Relaxed structures from a DFT study of a vacancy of Cd in CdTe (F-43m)

They can include metastable forms and reference structures, such as a clean host or a free molecule. Learned potentials proposed many of the starting structures, and made any amorphous part.

A periodic cell (Cd127Te128), relaxed in r2SCAN:
255
Lattice="-13.1149 13.1149 13.1149 13.1149 -13.1149 13.1149 13.1149 13.1149 -13.1149" pbc="T T T"
Te 14.745 11.479 -11.479
Cd 13.101 9.839 -9.839
Te 14.75 8.199 -8.198
Te 11.452 11.487 -8.221
Cd 13.117 6.556 -6.555
Cd 9.834 9.84 -6.571
Cd 16.393 9.834 -6.555
Cd 13.098 13.116 -6.575
Cd 9.822 16.379 -6.58
Cd 19.672 6.54 -6.538
Te 8.195 4.928 -4.928
Te 14.757 4.916 -4.914
Te 21.301 4.893 -4.892
Te 11.474 8.199 -4.922
Te 18.031 8.192 -4.912
Te 8.194 11.48 -4.927
Te 14.745 11.478 -4.927
Cd 6.559 3.285 -3.284
Cd 13.137 3.264 -3.263
Cd 16.409 6.535 -3.262
Cd 9.839 6.556 -3.28
Cd 6.561 9.84 -3.284
Cd 13.117 9.834 -3.279
Cd 3.282 13.119 -3.284
Cd 9.834 13.113 -3.285
Cd 6.555 16.391 -3.285
Cd 19.747 3.192 -3.191
Te 8.197 1.642 -1.642
Te 14.787 1.637 -1.635
Te 4.917 4.919 -1.641
Te 11.481 4.914 -1.641
Te 18.037 4.886 -1.634
Te 8.198 8.197 -1.64
Te 14.759 8.192 -1.641
Te 4.916 11.474 -1.64
Te 11.476 11.475 -1.64
Te 1.639 14.756 -1.64
Te 8.199 14.756 -1.639
Te 4.917 18.034 -1.64
Te 21.156 1.482 -1.48
Cd 22.865 3.192 -0.076
Cd 6.557 0 0
Cd 13.153 0 0
Cd 26.192 0.001 0.001
Cd 3.272 3.275 -0.003
Cd 9.841 3.276 0.003
Cd 13.132 6.541 0.001
Cd 19.673 6.52 0.002
Cd 6.557 6.558 0
Cd 3.274 9.832 -0.001
Cd 9.841 9.832 0.002
Cd 0 13.115 0.001
Cd 6.557 13.115 0
Cd 3.273 16.4 0.002
Cd 16.479 3.193 0.076
Te 21.154 -1.48 1.484
Te 18.191 1.483 1.483
Te 8.197 -1.641 1.642
Te 14.787 -1.635 1.638
Te 4.917 1.641 1.641
Te 11.484 1.636 1.635
Te 24.558 1.637 1.637
Te 1.635 4.913 1.641
Te 8.198 4.919 1.641
Te 14.778 4.894 1.629
Te 21.31 4.886 1.637
Te -1.644 8.192 1.642
Te 4.917 8.197 1.641
Te 11.485 8.188 1.638
Te 18.036 8.187 1.636
Te 1.639 11.475 1.641
Te 8.199 11.474 1.64
Te -1.639 14.755 1.641
Te 4.916 14.757 1.64
Te 1.629 18.043 1.638
Cd 19.745 -3.192 3.193
Cd 22.865 -0.075 3.193
Cd 16.479 0.077 3.193
Cd 19.598 3.192 3.192
Cd 6.559 -3.284 3.284
Cd 13.137 -3.262 3.264
Cd 3.273 -0.003 3.275
Cd 9.842 0.004 3.276
Cd -0.022 3.264 3.263
Cd 6.555 3.284 3.284
Cd 13.127 3.276 3.276
Cd 16.396 6.544 3.277
Cd 3.275 6.556 3.279
Cd 9.836 6.56 3.282
Cd -0.002 9.833 3.28
Cd 6.554 9.84 3.285
Cd 13.112 9.836 3.282
Cd -3.274 13.113 3.284
Cd 3.282 13.113 3.285
Cd 9.832 13.119 3.285
Cd 0.002 16.394 3.283
Cd 6.561 16.39 3.285
Cd 3.278 19.67 3.282
Te 8.195 -4.928 4.929
Te 14.757 -4.915 4.916
Te 21.301 -4.892 4.893
Te 4.917 -1.64 4.919
Te 11.48 -1.64 4.914
Te 18.036 -1.634 4.886
Te 1.635 1.642 4.913
Te 8.198 1.641 4.919
Te 14.778 1.63 4.894
Te 21.31 1.637 4.886
Te -1.641 4.916 4.916
Te 4.92 4.927 4.927
Te 11.479 4.917 4.917
Te 18.044 4.894 4.893
Te 1.642 8.199 4.922
Te 8.198 8.202 4.924
Te 14.756 8.193 4.916
Te -1.63 11.477 4.928
Te 4.922 11.48 4.928
Te 11.469 11.474 4.924
Te -4.917 14.755 4.919
Te 1.644 14.757 4.924
Te 8.192 14.75 4.929
Te -1.641 18.038 4.916
Te 4.916 18.028 4.924
Cd 19.672 -6.538 6.54
Cd 16.409 -3.262 6.535
Cd 13.133 0.001 6.54
Cd 19.674 0.001 6.521
Cd 16.397 3.276 6.544
Cd 19.673 6.539 6.54
Cd 13.117 -6.555 6.556
Cd 9.839 -3.28 6.556
Cd 6.557 0 6.558
Cd 3.275 3.279 6.556
Cd 9.836 3.282 6.56
Cd -0.001 6.556 6.556
Cd 6.555 6.574 6.575
Cd 13.112 6.56 6.56
Cd -3.278 9.833 6.556
Cd 3.281 9.839 6.571
Cd 16.391 9.835 6.559
Cd 9.819 9.852 6.58
Cd -6.557 13.115 6.558
Cd 0.017 13.113 6.575
Cd 6.557 13.115 6.596
Cd 13.096 13.115 6.576
Cd -3.275 16.395 6.559
Cd 3.295 16.378 6.581
Cd 9.833 16.39 6.572
Te 14.75 -8.199 8.2
Te 11.473 -4.922 8.2
Te 18.031 -4.912 8.192
Te 8.198 -1.64 8.197
Te 14.759 -1.641 8.192
Te -1.643 1.642 8.192
Te 4.917 1.641 8.197
Te 11.485 1.638 8.188
Te 18.037 1.636 8.188
Te -4.915 4.913 8.192
Te 1.642 4.923 8.199
Te 8.198 4.924 8.202
Te 14.756 4.916 8.193
Te -1.635 8.2 8.2
Te 4.928 8.22 8.22
Te 11.472 8.2 8.201
Te 18.035 8.187 8.187
Te -4.917 11.474 8.197
Te 1.663 11.487 8.221
Te 8.192 11.479 8.232
Te 14.749 11.473 8.202
Te 11.45 14.743 8.223
Te -8.198 14.755 8.197
Te -1.634 14.757 8.202
Te 4.922 14.752 8.232
Cd 13.1 -9.839 9.84
Cd 9.833 -6.572 9.84
Cd 16.392 -6.555 9.834
Cd 6.561 -3.284 9.84
Cd 13.117 -3.28 9.834
Cd 3.274 0 9.832
Cd 9.842 0.002 9.832
Cd -0.001 3.281 9.833
Cd 6.554 3.285 9.84
Cd 13.112 3.283 9.836
Cd -3.277 6.556 9.833
Cd 3.281 6.572 9.84
Cd 16.391 6.56 9.836
Cd -6.559 9.831 9.831
Cd 0.014 9.839 9.839
Cd -9.842 13.118 9.84
Cd -3.273 13.112 9.839
Cd 9.82 6.58 9.853
Cd 6.478 9.92 9.922
Cd 13.092 9.852 9.852
Cd 3.363 13.04 9.922
Cd 9.749 13.189 9.923
Te 14.744 -11.48 11.48
Te 11.452 -8.22 11.487
Te 8.193 -4.927 11.48
Te 14.745 -4.927 11.478
Te 4.916 -1.639 11.474
Te 11.476 -1.64 11.475
Te 1.639 1.642 11.475
Te 8.199 1.64 11.474
Te -1.63 4.928 11.478
Te 4.922 4.929 11.48
Te 11.47 4.924 11.475
Te -4.916 8.197 11.475
Te 1.663 8.222 11.487
Te 8.192 8.231 11.48
Te 14.749 8.202 11.474
Te -8.197 11.473 11.474
Te -1.63 11.48 11.48
Te 11.442 11.479 11.48
Te 5.072 11.631 11.632
Cd 3.364 9.922 13.04
Cd 13.097 -6.575 13.115
Cd 3.282 -3.284 13.119
Cd 9.833 -3.285 13.112
Cd 0 0.001 13.115
Cd 6.557 0 13.115
Cd -3.274 3.284 13.113
Cd 3.282 3.286 13.113
Cd 9.833 3.285 13.119
Cd -6.557 6.558 13.115
Cd 0.017 6.576 13.113
Cd 6.556 6.596 13.116
Cd 13.096 6.576 13.116
Cd -9.842 9.839 13.118
Cd -3.272 9.839 13.112
Cd 9.747 9.923 13.19
Te 11.449 8.223 14.744
Te 1.639 -1.64 14.756
Te 8.198 -1.64 14.756
Te -1.639 1.641 14.756
Te 4.916 1.64 14.757
Te -4.917 4.918 14.756
Te 1.644 4.924 14.757
Te 8.193 4.928 14.751
Te -8.198 8.196 14.756
Te -1.634 8.202 14.757
Te 4.92 8.231 14.753
Cd 9.821 -6.58 16.379
Cd 6.554 -3.284 16.39
Cd 3.273 0.003 16.399
Cd 0.001 3.282 16.395
Cd 6.561 3.285 16.391
Cd -3.276 6.559 16.395
Cd 3.293 6.579 16.38
Cd 9.833 6.572 16.391
Te 8.199 -4.923 18.028
Te 4.917 -1.64 18.033
Te 1.629 1.638 18.044
Te -1.642 4.916 18.039
Te 4.916 4.924 18.029
Cd 3.278 3.282 19.671

A periodic cell (Cd127Te128), relaxed in HSE06:
255
Lattice="-13.1276 13.1276 13.1276 13.1276 -13.1276 13.1276 13.1276 13.1276 -13.1276" pbc="T T T"
Cd 12.695 9.517 -9.517
Te 14.779 8.212 -8.213
Te 11.41 11.567 -8.192
Cd 6.568 6.557 -6.557
Cd 13.125 6.552 -6.553
Cd 9.838 16.406 -6.584
Cd 9.807 9.871 -6.546
Te 11.495 14.757 -4.953
Te 8.198 4.912 -4.913
Te 14.78 4.931 -4.931
Te 21.326 4.924 -4.924
Te 4.914 8.175 -4.901
Te 11.475 8.214 -4.937
Te 8.176 11.495 -4.903
Te 4.919 14.775 -4.913
Cd 6.559 3.269 -3.269
Cd 13.141 3.286 -3.286
Cd 19.688 3.274 -3.274
Cd 9.844 6.564 -3.284
Cd 16.414 6.585 -3.291
Cd 6.553 9.831 -3.267
Cd 13.114 9.847 -3.282
Cd 3.283 13.131 -3.272
Cd 9.852 13.138 -3.292
Cd 6.56 16.424 -3.278
Cd 3.268 19.738 -3.253
Cd 3.287 6.554 -3.223
Te 8.269 1.663 -1.663
Te 11.511 4.942 -1.65
Te 18.042 4.934 -1.651
Te 14.776 1.645 -1.645
Te 21.317 1.64 -1.64
Te 4.865 4.835 -1.604
Te 1.635 8.21 -1.634
Te 8.186 8.177 -1.633
Te 14.773 8.221 -1.648
Te 4.924 11.486 -1.633
Te 11.473 11.485 -1.642
Te 1.638 14.77 -1.633
Te 8.206 14.775 -1.646
Te 4.917 18.071 -1.638
Te 1.646 21.414 -1.638
Te 1.73 0.983 -0.984
Cd 6.689 0 0
Cd 13.144 0 0
Cd 19.684 0 0
Cd 9.887 3.298 0.001
Cd 16.411 3.29 0.003
Cd 0.055 6.534 0.018
Cd 6.531 6.518 -0.003
Cd 13.144 6.579 0.004
Cd 19.68 6.558 0.008
Cd 3.289 9.845 0.008
Cd 9.831 9.833 -0.002
Cd 6.576 13.128 0
Cd 13.117 13.128 0
Cd 3.289 16.411 -0.008
Cd 0.055 19.721 -0.019
Cd 3.336 3.114 0.107
Cd 22.977 3.147 0.129
Te 1.732 -0.981 0.981
Te 24.735 1.494 1.493
Te 14.776 -1.645 1.645
Te 21.317 -1.64 1.639
Te 11.511 1.646 1.646
Te 18.04 1.644 1.644
Te 1.646 4.841 1.637
Te 14.775 4.936 1.648
Te 21.321 4.916 1.636
Te 8.263 4.964 1.633
Te 4.917 8.184 1.637
Te 11.509 8.23 1.64
Te 1.638 11.486 1.633
Te 8.206 11.481 1.645
Te 4.924 14.769 1.633
Te 11.473 14.771 1.641
Te 1.635 18.046 1.634
Te 8.269 -1.663 1.663
Te 5.173 1.693 1.692
Cd 3.337 0.108 3.114
Cd 22.977 0.13 3.146
Cd -0.142 3.201 3.201
Cd 3.287 19.702 3.222
Cd 6.559 -3.269 3.269
Cd 13.141 -3.286 3.286
Cd 19.688 -3.274 3.274
Cd 9.887 0.001 3.298
Cd 16.411 0.003 3.29
Cd 13.14 3.294 3.294
Cd 19.682 3.288 3.287
Cd 3.268 6.518 3.252
Cd 9.882 6.599 3.293
Cd 16.405 6.584 3.297
Cd 0.005 9.824 3.263
Cd 6.56 9.832 3.277
Cd 13.133 9.865 3.303
Cd -3.296 13.13 3.294
Cd 3.284 13.124 3.271
Cd 9.852 13.118 3.292
Cd -0.014 16.409 3.28
Cd 6.553 16.425 3.267
Cd 6.701 3.37 3.369
Te 4.865 -1.603 4.835
Te 1.646 1.637 4.841
Te 8.198 -4.912 4.912
Te 14.78 -4.931 4.931
Te 21.326 -4.924 4.924
Te 11.511 -1.65 4.942
Te 18.042 -1.651 4.934
Te 14.775 1.648 4.936
Te 21.321 1.637 4.916
Te -1.643 4.912 4.912
Te 4.934 4.931 4.931
Te 11.501 4.936 4.936
Te 18.038 4.926 4.926
Te -4.918 8.201 4.916
Te 1.646 8.182 4.9
Te 8.209 8.211 4.926
Te 14.774 8.228 4.945
Te -1.619 11.488 4.897
Te 4.919 11.481 4.913
Te 1.646 14.776 4.907
Te 8.176 14.761 4.902
Te -1.652 18.064 4.913
Te 4.914 18.081 4.901
Te 8.263 1.634 4.963
Te 11.495 11.499 4.952
Te -4.942 14.76 4.95
Cd 0.055 0.018 6.534
Cd 6.532 -0.003 6.518
Cd 3.268 3.253 6.517
Cd 0.006 6.545 6.544
Cd -3.245 9.834 6.528
Cd 3.277 9.831 6.543
Cd 0.016 13.124 6.549
Cd 3.286 16.419 6.542
Cd 9.807 16.385 6.546
Cd 6.568 -6.557 6.557
Cd 13.125 -6.552 6.552
Cd 9.844 -3.283 6.564
Cd 16.414 -3.291 6.585
Cd 3.287 -3.222 6.553
Cd 13.144 0.004 6.578
Cd 19.68 0.008 6.558
Cd 9.882 3.293 6.599
Cd 16.405 3.297 6.584
Cd 6.568 6.574 6.573
Cd 13.133 6.583 6.583
Cd 19.696 6.554 6.554
Cd 9.838 9.85 6.583
Cd -6.596 13.131 6.609
Cd 6.552 13.12 6.57
Cd -3.283 16.411 6.564
Te 14.779 -8.212 8.212
Te 4.914 -4.901 8.174
Te 11.475 -4.936 8.214
Te 1.635 -1.634 8.209
Te 8.186 -1.633 8.177
Te 14.773 -1.648 8.22
Te 4.917 1.638 8.184
Te 11.509 1.64 8.23
Te -4.918 4.917 8.201
Te 1.646 4.9 8.182
Te 8.209 4.926 8.211
Te 14.774 4.945 8.227
Te -8.194 8.196 8.196
Te -1.626 8.192 8.191
Te 4.911 8.202 8.201
Te 11.484 8.216 8.215
Te -4.865 11.494 8.164
Te 1.647 11.48 8.191
Te 8.193 11.491 8.212
Te 11.411 14.688 8.191
Te -1.616 14.778 8.185
Te 4.914 14.779 8.194
Te -8.263 14.731 8.293
Cd 12.695 -9.517 9.517
Cd 6.553 -3.267 9.83
Cd 13.114 -3.282 9.847
Cd 3.289 0.008 9.844
Cd 9.832 -0.002 9.833
Cd 0.005 3.263 9.824
Cd 6.56 3.277 9.831
Cd -3.245 6.529 9.834
Cd 3.277 6.544 9.83
Cd 9.838 6.584 9.85
Cd -6.426 9.758 9.757
Cd 0.012 9.833 9.833
Cd 6.554 9.84 9.84
Cd -3.241 13.126 9.83
Cd 3.283 13.125 9.837
Cd 9.807 -6.546 9.87
Cd 13.133 3.303 9.865
Cd 12.986 9.927 9.926
Cd -9.791 13.02 10.013
Cd 9.849 12.998 9.98
Te -7.955 11.435 11.435
Te 8.176 -4.902 11.494
Te 4.924 -1.633 11.486
Te 11.473 -1.641 11.484
Te 1.638 1.633 11.485
Te 8.206 1.645 11.48
Te -1.618 4.897 11.487
Te 4.919 4.913 11.481
Te 11.495 4.952 11.498
Te -4.865 8.164 11.494
Te 1.647 8.191 11.48
Te 8.193 8.212 11.491
Te -1.617 11.481 11.481
Te 4.913 11.484 11.483
Te 11.411 -8.192 11.567
Te 11.607 11.634 11.634
Cd -9.791 10.013 13.019
Cd 9.849 9.981 12.997
Cd 3.283 -3.272 13.131
Cd 9.852 -3.292 13.137
Cd 6.576 0 13.127
Cd 13.117 0 13.128
Cd -3.296 3.294 13.129
Cd 3.283 3.272 13.124
Cd 9.852 3.292 13.117
Cd 0.016 6.549 13.124
Cd -6.596 6.61 13.13
Cd 6.552 6.57 13.12
Cd -3.241 9.83 13.126
Cd 3.283 9.837 13.124
Te 11.41 8.192 14.688
Te -8.263 8.293 14.731
Te 11.495 -4.952 14.756
Te 4.919 -4.913 14.774
Te 1.638 -1.633 14.77
Te 8.206 -1.645 14.774
Te 4.924 1.633 14.769
Te 11.472 1.642 14.771
Te 1.646 4.907 14.776
Te 8.176 4.902 14.76
Te -4.942 4.951 14.76
Te -1.616 8.186 14.778
Te 4.914 8.194 14.778
Cd 9.838 -6.584 16.405
Cd 6.56 -3.277 16.424
Cd 3.289 -0.008 16.411
Cd -0.014 3.281 16.409
Cd 6.553 3.267 16.425
Cd 3.287 6.543 16.419
Cd 9.807 6.546 16.384
Cd -3.283 6.564 16.411
Te 1.635 1.634 18.046
Te 4.917 -1.637 18.071
Te -1.652 4.914 18.064
Te 4.914 4.901 18.081
Cd 3.268 -3.253 19.737
Cd 0.055 -0.018 19.721
Cd 3.287 3.222 19.702
Te 1.646 -1.637 21.414

A periodic cell (Cd127Te128, charge -2), relaxed in HSE06:
255
Lattice="-13.1276 13.1276 13.1276 13.1276 -13.1276 13.1276 13.1276 13.1276 -13.1276" pbc="T T T"
Cd 13.229 9.939 -9.939
Cd 9.939 13.228 -9.939
Te 8.209 8.209 -8.209
Te 14.759 8.219 -8.219
Te 11.49 11.49 -8.244
Te 8.219 14.759 -8.219
Cd 6.571 6.571 -6.571
Cd 13.133 6.579 -6.579
Cd 9.871 9.871 -6.6
Cd 6.579 13.133 -6.579
Te 8.203 4.922 -4.922
Te 14.766 4.927 -4.927
Te 4.922 8.203 -4.922
Te 11.483 8.21 -4.929
Te 8.21 11.483 -4.929
Te 4.927 14.766 -4.927
Cd 6.544 3.283 -3.282
Cd 13.13 3.283 -3.283
Cd 19.727 3.256 -3.256
Cd 3.282 6.545 -3.282
Cd 9.846 6.568 -3.289
Cd 16.416 6.559 -3.282
Cd 6.568 9.846 -3.289
Cd 13.132 9.85 -3.296
Cd 3.283 13.13 -3.283
Cd 9.85 13.132 -3.296
Cd 6.559 16.417 -3.282
Cd 3.256 19.728 -3.256
Te 8.191 1.637 -1.637
Te 14.772 1.641 -1.641
Te 21.371 1.637 -1.637
Te 4.908 4.908 -1.631
Te 11.484 4.922 -1.641
Te 18.057 4.918 -1.644
Te 1.637 8.191 -1.637
Te 8.201 8.201 -1.638
Te 14.768 8.205 -1.644
Te 4.922 11.484 -1.641
Te 11.487 11.487 -1.644
Te 1.641 14.772 -1.641
Te 8.205 14.768 -1.644
Te 4.918 18.057 -1.644
Te 1.637 21.372 -1.637
Te 1.488 1.488 -1.489
Cd 3.188 3.188 -0.101
Cd 6.508 0 0
Cd 13.127 0 0
Cd 19.747 0 0
Cd 9.832 3.278 -0.004
Cd 16.424 3.278 0.005
Cd 0 6.508 0
Cd 6.548 6.548 -0.005
Cd 13.128 6.564 0
Cd 3.278 9.832 -0.004
Cd 9.844 9.844 -0.002
Cd 0 13.128 0
Cd 6.564 13.128 0
Cd 3.278 16.424 0.005
Cd 0 19.747 0
Te 1.489 -1.489 1.489
Te -1.489 1.489 1.489
Te 8.191 -1.637 1.637
Te 14.771 -1.641 1.641
Te 21.372 -1.638 1.637
Te 4.883 1.637 1.637
Te 11.484 1.641 1.641
Te 18.065 1.637 1.637
Te 1.637 4.884 1.637
Te 8.198 4.918 1.644
Te 14.771 4.922 1.641
Te -1.637 8.191 1.637
Te 4.918 8.198 1.644
Te 11.487 8.205 1.644
Te 1.641 11.484 1.641
Te 8.205 11.487 1.644
Te -1.641 14.772 1.641
Te 4.922 14.771 1.641
Te 1.637 18.065 1.637
Te -1.638 21.371 1.638
Cd 3.188 -0.101 3.189
Cd -0.102 3.188 3.189
Cd 6.545 -3.282 3.283
Cd 13.129 -3.283 3.283
Cd 19.727 -3.256 3.256
Cd 9.832 -0.004 3.278
Cd 16.423 0.005 3.278
Cd 6.528 3.256 3.256
Cd 13.126 3.283 3.283
Cd 19.711 3.283 3.283
Cd -3.283 6.545 3.283
Cd 3.256 6.528 3.256
Cd 9.839 6.559 3.282
Cd 16.409 6.568 3.289
Cd -0.005 9.832 3.277
Cd 6.559 9.839 3.282
Cd 13.123 9.85 3.296
Cd -3.283 13.13 3.283
Cd 3.283 13.126 3.283
Cd 9.85 13.123 3.296
Cd 0.004 16.423 3.278
Cd 6.568 16.409 3.289
Cd -3.257 19.727 3.257
Cd 3.283 19.711 3.283
Te 8.203 -4.922 4.923
Te 14.766 -4.927 4.927
Te 4.909 -1.631 4.909
Te 11.484 -1.641 4.922
Te 18.057 -1.644 4.918
Te 1.637 1.637 4.883
Te 8.198 1.644 4.918
Te 14.771 1.641 4.922
Te -1.631 4.909 4.909
Te 4.918 4.919 4.918
Te 11.489 4.927 4.927
Te 18.053 4.923 4.922
Te -4.922 8.203 4.923
Te 1.644 8.198 4.918
Te 8.205 8.205 4.925
Te 14.772 8.21 4.93
Te -1.641 11.484 4.922
Te 4.927 11.49 4.927
Te 11.491 11.491 4.937
Te -4.927 14.766 4.927
Te 1.641 14.771 4.923
Te 8.21 14.772 4.93
Te -1.644 18.057 4.918
Te 4.923 18.053 4.923
Cd 3.283 -3.283 6.545
Cd 0 0 6.508
Cd 6.548 -0.005 6.548
Cd -3.283 3.283 6.544
Cd 3.256 3.256 6.527
Cd -0.005 6.548 6.548
Cd 6.571 -6.571 6.571
Cd 13.133 -6.579 6.58
Cd 9.846 -3.289 6.568
Cd 16.416 -3.282 6.559
Cd 13.128 0 6.564
Cd 9.839 3.282 6.559
Cd 16.409 3.289 6.568
Cd -6.571 6.571 6.571
Cd 6.556 6.556 6.556
Cd 13.123 6.58 6.58
Cd -3.289 9.846 6.568
Cd 3.282 9.839 6.559
Cd 9.845 9.845 6.583
Cd -6.58 13.133 6.58
Cd 0 13.128 6.564
Cd 6.579 13.123 6.58
Cd -3.282 16.416 6.56
Cd 3.289 16.409 6.568
Te 8.209 -8.209 8.209
Te 14.758 -8.219 8.219
Te 4.922 -4.922 8.203
Te 11.483 -4.929 8.21
Te 1.637 -1.637 8.191
Te 8.201 -1.638 8.201
Te 14.768 -1.644 8.205
Te -1.637 1.637 8.191
Te 4.918 1.644 8.198
Te 11.487 1.644 8.205
Te -4.922 4.922 8.203
Te 1.644 4.918 8.198
Te 8.205 4.925 8.205
Te 14.772 4.93 8.21
Te -8.209 8.209 8.209
Te -1.638 8.201 8.201
Te 4.925 8.205 8.205
Te 11.496 8.219 8.219
Te -4.929 11.483 8.21
Te 1.644 11.487 8.205
Te 8.219 11.496 8.219
Te -8.219 14.759 8.219
Te -1.644 14.768 8.205
Te 4.929 14.772 8.21
Cd 6.568 -3.289 9.846
Cd 3.277 -0.004 9.832
Cd 9.844 -0.002 9.844
Cd -0.005 3.278 9.832
Cd 6.559 3.282 9.839
Cd -3.289 6.568 9.846
Cd 3.281 6.559 9.839
Cd 9.845 6.583 9.845
Cd -0.002 9.844 9.844
Cd 6.583 9.845 9.845
Cd 13.228 -9.939 9.939
Cd 9.871 -6.6 9.871
Cd 13.132 -3.296 9.85
Cd 13.123 3.296 9.85
Cd -6.6 9.871 9.871
Cd 13.026 9.939 9.94
Cd 9.939 13.026 9.939
Cd -3.296 13.132 9.85
Cd 3.296 13.123 9.85
Cd -9.939 13.229 9.939
Te 11.49 -8.244 11.491
Te 8.21 -4.929 11.483
Te 4.922 -1.641 11.484
Te 11.487 -1.644 11.487
Te 1.641 1.641 11.484
Te 8.205 1.644 11.487
Te -1.641 4.922 11.484
Te 4.927 4.927 11.489
Te 11.49 4.937 11.491
Te -4.929 8.21 11.483
Te 1.644 8.205 11.487
Te 8.219 8.219 11.497
Te -8.244 11.49 11.49
Te -1.644 11.487 11.487
Te 4.937 11.49 11.491
Te 11.639 11.639 11.639
Cd 9.939 9.939 13.026
Cd 6.579 -6.579 13.133
Cd 3.283 -3.283 13.13
Cd 9.85 -3.296 13.132
Cd 0 0 13.128
Cd 6.564 0 13.128
Cd -3.283 3.283 13.13
Cd 3.283 3.283 13.126
Cd 9.85 3.296 13.123
Cd -6.579 6.58 13.133
Cd 0 6.564 13.128
Cd 6.579 6.579 13.123
Cd -3.296 9.85 13.132
Cd 3.296 9.85 13.123
Cd 9.939 -9.939 13.229
Cd -9.939 9.939 13.229
Te 8.219 -8.219 14.759
Te 4.927 -4.927 14.766
Te 1.641 -1.641 14.772
Te 8.205 -1.643 14.768
Te -1.641 1.641 14.772
Te 4.922 1.641 14.771
Te -4.927 4.927 14.766
Te 1.641 4.922 14.771
Te 8.209 4.929 14.772
Te -8.219 8.219 14.759
Te -1.644 8.205 14.768
Te 4.929 8.21 14.772
Cd 6.559 -3.282 16.416
Cd 3.277 0.005 16.424
Cd 0.004 3.278 16.424
Cd 6.568 3.289 16.41
Cd -3.282 6.56 16.416
Cd 3.289 6.568 16.41
Te 4.918 -1.644 18.057
Te 1.637 1.637 18.065
Te -1.644 4.918 18.057
Te 4.922 4.922 18.053
Cd 3.256 -3.256 19.728
Cd 0 0 19.748
Cd -3.256 3.256 19.728
Cd 3.282 3.283 19.711
Te 1.637 -1.638 21.372
Te -1.638 1.637 21.372
